Simulation summary

| Formula | Symmetry | System | Method | Remark | Result |
|---|---|---|---|---|---|
| cubic BaSrZr$_2$O$_6$ | Fm$\bar{3}$m, #225 | +1.6% biaxial strain in the (111) plane, other dimensions held | GGA-PBEsol | doubtful | total energy per atom referenced to zero strain 7.973 meV atom⁻¹ |
| trigonal MgZn$_5$O$_6$ | P3m1, #156 | +3% biaxial strain in the (10-10) plane | GGA-PBEsol | - | total energy per atom referenced to zero strain 12.02 meV atom⁻¹; mean biaxial stress (tension positive) 5.533 GPa |
| trigonal MgSiNSb | P3m1, #156 | +2% uniaxial strain along [0001] | revPBE | - | total energy per atom referenced to zero strain 2.248 meV atom⁻¹; σ (uniaxial, tension positive) 1.661 GPa |
| tetragonal MgZnO$_2$ | P4/mmm, #123 | +0.75% biaxial strain in the (001) plane | WC | - | total energy per atom referenced to zero strain 0.653 meV atom⁻¹; mean biaxial stress (tension positive) 2.150 GPa |
| Hf2Zr2Si3Ge | Pm | -1.2% biaxial strain in the (001) plane | PET-MAD-S 1.6 (machine-learned potential) | - | total energy per atom referenced to zero strain 3.567 meV atom⁻¹; mean biaxial stress (tension positive) -2.836 GPa |
| monoclinic Sc$_2$InN$_3$ | C2/m, #12 | -1.6% biaxial strain in the (001) plane | SevenNet-0 (machine-learned potential) | - | total energy per atom referenced to zero strain 6.615 meV atom⁻¹; mean biaxial stress (tension positive) -5.760 GPa |
| zinc-blende GaSb | - | +1% uniaxial strain along [111] | LDA | - | total energy per atom referenced to zero strain 0.817 meV atom⁻¹; σ (uniaxial, tension positive) 0.920 GPa |
| cubic AlGa$_3$P$_4$ | P$\bar{4}$3m, #215 | +2.4% biaxial strain in the (001) plane | PET-MAD-S 1.6 (machine-learned potential) | - | total energy per atom referenced to zero strain 8.708 meV atom⁻¹; mean biaxial stress (tension positive) 2.815 GPa |
| Ag6ZnSn | Pmm2 | +2.4% biaxial strain in the (100) plane | GGA-PBEsol | doubtful | total energy per atom referenced to zero strain 8.399 meV atom⁻¹ |
| monoclinic La$_2$LuAlO$_6$ | C2/m, #12 | +1.6% uniaxial strain along [001], other dimensions held | MACE-MPA-0+D3(BJ) (machine-learned potential) | - | total energy per atom referenced to zero strain 3.390 meV atom⁻¹; σ (uniaxial, tension positive) 5.324 GPa |
| CuAu-ordered Ga$_2$SbAs | P$\bar{4}$m2, #115 | +1.6% biaxial strain in the (100) plane, other dimensions held | optB88-vdW | - | total energy per atom referenced to zero strain 5.111 meV atom⁻¹; mean biaxial stress (tension positive) 1.816 GPa |
| trigonal MgZn$_3$O$_4$ | P3m1, #156 | +1% biaxial strain in the (0001) plane | PBEsol+D3 | - | total energy per atom referenced to zero strain 1.364 meV atom⁻¹; mean biaxial stress (tension positive) 1.714 GPa |
| Ti5Nb | Pmmm | +2.4% biaxial strain in the (010) plane | GGA-PBE | doubtful | total energy per atom referenced to zero strain 4.054 meV atom⁻¹ |
| monoclinic Sn$_2$STe | Pm, #6 | -1.5% biaxial strain in the (010) plane | GGA-PBEsol | - | total energy per atom referenced to zero strain 2.906 meV atom⁻¹; mean biaxial stress (tension positive) -0.950 GPa |
| SiC | P3m1 | +1.5% biaxial strain in the (10-10) plane | EDIP (force field) | - | total energy per atom referenced to zero strain 6.990 meV atom⁻¹; mean biaxial stress (tension positive) 7.064 GPa |
| rhombohedral Al$_2$NP | R3m, #160 | +1.6% uniaxial strain along [1-100], other dimensions held | r²SCAN | - | total energy per atom referenced to zero strain 2.484 meV atom⁻¹; σ (uniaxial, tension positive) 3.274 GPa |